Task: estimate the optB88-vdW result for C12H12S4 (P2_1/c).
Answer: electron band mass 2.93 m0

Task: estimate the rVV10 result for r-boron nitride (under 4.5 GPa).
Answer: electron band mass 0.48 m0